First-principles data

compound	case	method	remark	result
V_O+NH near the interface of amorphous Al2O3 on amorphous InGaZnO4	0.7 Å into the amorphous InGaZnO4 from interface 2	HISS	one site in one model; a lower structure may be missing; not checked against measurements	E_b(NH) (free-radical reference, E_F = E_CBM of a-InGaZnO4, positive if bound) 5.62 eV
an O vacancy with added NH near the interface of amorphous SiO2 on amorphous InGaZnO4	3.3 Å into the amorphous InGaZnO4 from interface 1	HSE06	one site in one model; includes a wider rearrangement of the stack; not checked against measurements	E_b (positive if bound) relative to an isolated NH radical at fixed charge +1 2.19 eV; E_b (positive if bound) relative to an isolated NH radical at fixed charge 0 3.91 eV
V_O+NH near the interface of amorphous HfO2 on amorphous In2O3	6.5 Å into the amorphous In2O3 from interface 1	HSE06	one site in one model; a lower structure may be missing; the passivant doesn't stay bonded at the defect; not checked against measurements	E_b (positive if bound) relative to an isolated NH radical at fixed charge +2 2.59 eV; binding energy with respect to a gas-phase NH radical (positive when bound) for E_F at the valence band edge of amorphous In2O3 2.59 eV; binding energy with respect to the gas-phase NH radical (positive when bound) for a Fermi level in the middle of the amorphous In2O3 band gap 2.59 eV
V_O+NH near the interface of amorphous HfO2 on amorphous InGa3Zn2O8	0.7 Å into the amorphous InGa3Zn2O8 from interface 1	HISS	one site in one model; a nearby site is lower; a lower state of another sort isn't counted; a lower structure may be missing; the passivant doesn't stay bonded at the defect; includes a wider rearrangement of the stack; not checked against measurements	binding energy with respect to a gas-phase NH radical (positive when bound) for E_F at the valence band edge of amorphous InGa3Zn2O8 7.51 eV; binding energy with respect to the gas-phase NH radical (positive when bound) for a Fermi level in the middle of the amorphous InGa3Zn2O8 band gap 3.70 eV
V_O+NH near the interface of amorphous Al2O3 on amorphous InGa3Zn2O8	0.3 Å into the amorphous InGa3Zn2O8 from interface 1	r²SCAN	one site in one model; the passivant doesn't stay bonded at the defect; not checked against measurements	E_b (positive if bound) relative to an isolated NH radical at fixed charge +1 3.45 eV